Computed values

Within r²SCAN+rVV10, ThSbN (I4/mmm) is found to have a width of the hyperbolic energy window of 1.70 eV, a chroma √(a*² + b*²) of 20, a lightness in CIE L*a*b* colour space of 69, a color coordinate a* of 19, a b* of 5 and a minimum ħω_p over polarizations of 1.17 eV.
Within r²SCAN, NbTeSe (P3m1) is found to have a width of the hyperbolic energy window of 0.05 eV, a chroma √(a*² + b*²) of 6, a lightness in CIE L*a*b* colour space of 64, a color coordinate a* of 6, a b* of 2 and a minimum ħω_p over polarizations of 0.68 eV.
AlB2-type lutetium diboride was studied in r²SCAN, where its width of the hyperbolic energy window equals 0.00 eV, its color coordinate a* equals -2, its minimum ħω_p over polarizations equals 5.68 eV and its plasmonic figure of merit −ε′/ε″ at 633 nm equals 0.00.
Within r²SCAN, ThIrGa (P-62m) is found to have a width of the hyperbolic energy window of 0.00 eV, a chroma √(a*² + b*²) of 5, a lightness in CIE L*a*b* colour space of 75, a color coordinate a* of 4, a b* of -2 and a minimum ħω_p over polarizations of 3.00 eV.